Simulation summary

| crystal | space group | case | method | result | experimental value |
|---|---|---|---|---|---|
| Mg3Hf3Ir3InGa2 | Imm2, #44 | - | HSE06 hybrid DFT | computed Eg 1.37 eV | - |
| Rb4Pd2As3P | Pm | - | DFT (PBEsol) | CBM effective mass 0.40 m0 | - |
| barium zirconium lead oxide (Ba4Zr3PbO12) | Im-3m, #229 | - | r²SCAN+rVV10 | heat of formation -3.26 eV/atom | - |
| WC-type molybdenum phosphide | - | under biaxial strain of +1% in the (0001) plane | OFR2 | D(E) averaged from about 0.2 eV below to about 0.2 eV above EF 0.424 states/eV per atom; average Fermi velocity 5.761 10⁵ m/s; strain energy per atom 3.234 meV atom⁻¹; mean in-plane normal stress in the tension-positive convention 3.778 GPa | - |
| Ga2NAs | P-4m2, #115 | strained +3% in shear between [110] and [001] | optB86b-vdW | computed Eg 0.00 eV | - |
| intermetallic ScPdSn | P63mc, #186 | - | WC | computed Eg 0.00 eV | - |
| ZnAlSbS | R3m, #160 | - | r²SCANh | computed min. direct gap 0.714 eV | - |
| zirconium monogermanide | Cmcm, #63 | under biaxial strain of +3% in the (001) plane | HSE12 | computed Eg 0.00 eV | unstrained ZrGe (Pnma): band gap = 0 eV (metallic, no gap) |